DFT results

| formula | space group | system | functional | remark | result |
|---|---|---|---|---|---|
| YNaPb2S4 | P2/m, No. 10 | - | LDA | - | hole eff. mass (directional harmonic avg.) 0.386 m_e |
| BiNbO4 | Cmc21 | +1% uniaxial strain along [010] | r2SCAN | - | hole eff. mass (directional harmonic avg.) 1.477 m_e; ΔE vs. the undeformed cell 0.323 meV atom⁻¹; axial stress under uniaxial loading (tensile positive) 1.113 GPa |
| C7H6N4Se3 | P-1, No. 2 | fixed C7H6N4S3 cell | r2SCAN+D3(BJ) | - | hole eff. mass (directional harmonic avg.) 2.483 m_e |
| K2PbMo2O8 | R-3m | - | OFR2 | - | hole eff. mass (directional harmonic avg.) 1.035 m_e |
| zinc metastannate | Amm2, No. 38 | - | LDA | doubtful | hole eff. mass (directional harmonic avg.) 1.398 m_e |
| KCaSbCl6 | P312, No. 149 | - | TASK | doubtful | hole eff. mass (directional harmonic avg.) 8.990 m_e |
| pyrochlore bismuth stannate | - | (110) plane strained biaxially by -2% | r2SCAN | doubtful | hole eff. mass (directional harmonic avg.) 2.672 m_e |
| Al2Ti2O7 | C2/c, No. 15 | at 12 GPa | PBEsol | - | hole eff. mass (directional harmonic avg.) 2.278 m_e |